Compound	Symmetry	Functional	Total magnetic moment without the 4f contributions of Pr and Tb [μB per formula unit]
PrTbYb₂S₆	P2₁/m	r2SCAN+rVV10	0.00